Calculated properties

## TiSi2C2Sn (P3m1)
rev-vdW-DF2 results
mean atomic volume: 14.4 A^3/atom

## Li4AgCl5 (R-3m), ε = +2% along [11-20], all other strain components zero
GGA-PBE results
mean nearest-neighbour (NN) spacing: 2.604 Å
minimum distance from Li to its nearest neighbors: 2.576 Å
maximum first-shell bond length around lithium: 2.624 Å